Simulation summary

With rev-vdW-DF2, we obtain for an ordered monolayer of the phosphonic acid C12H24F3O3P (R-PO(OH)2 → RPO3H* + ½ H2, R = 12,12,12-trifluorododecyl) on unmodified aluminum (111) (molecules packed at 4.84 per nm², 1 to a cell) a gauche defect count of the molecular tails of 0 per cell, an average number of molecule–surface bonds of 2 per molecule and a mean O_ads–Al_surf bond length of 1.96 Å.